Calculated properties

crystal & space group & case & method & remark & result \\
\hline
polar orthorhombic (Pca21) HfO2 & - & (101) film, equibiaxial strain +1% (tensile positive) & r2SCAN+rVV10 & - & volume/cation 33.48 Å³; average polar distortion amplitude per anion, measured from the fluorite positions 0.279 Å; σ_in-plane, mean (+ tensile, − compressive) 3.9 GPa \\
elemental rhodium (Rh) & Fm-3m & hop of a single Zr impurity into an adjacent Rh vacancy, 2.69 Å hop along (0, 0.5, 0.5) in fractional coordinates & r2SCAN + a wind-force scattering model & this method missed its lab check; its sign is often wrong in transition metals & electron-wind parameter K = ρZ_wind for I ∥ jump vector, counted negative when the wind drives the atom along the electron flow 65 μΩ·cm \\